{"compound": "In-Ga-Zn oxide (amorphous, 10:1:1 metal atomic ratio)", "system": "O atom (bonded to 4 In; 2.78 Å from the defect) at interstitial H (charge -1; as H on metal; nearest metals In at 1.8 Å, In at 2.1 Å, In at 2.9 Å, In at 2.9 Å and In at 3.2 Å)", "method": "r2SCAN", "remark": "not checked against measurements; a learned potential made the glass; usually not the lowest form at this charge; without the cell's charged background, about 0.2 eV higher per unit of positive charge; with the core hole its sign may differ", "O 1s binding energy shift without final-state effects, relative to the O average in the defect-free film [eV]": 0.07, "O 1s BE shift (initial state only, same atom, defective minus pristine) [eV]": 0.09}
{"compound": "non-crystalline Ga-Zn oxide of metal composition Ga:Zn = 2:1", "system": "O atom (bonded to 1 Ga and 2 Zn; 3.17 Å from the defect) at an O vacancy holding one H (charge -1; as H on metal; the missing O was bonded to 3 Ga; nearest metals Ga at 1.9 Å, Ga at 1.9 Å, Ga at 2.3 Å, Zn at 3.2 Å and Ga at 3.3 Å)", "method": "r2SCAN", "remark": "not checked against measurements; a learned potential made the glass; metals trap two of the electrons, and in HSE06 such forms are almost never as stable as charge +1; without the cell's charged background, about 0.2 eV higher per unit of positive charge; with the core hole its sign may differ", "O 1s binding energy shift without final-state effects, relative to the O average in the defect-free film [eV]": -0.57, "O 1s BE shift (initial state only, same atom, defective minus pristine) [eV]": 0.04}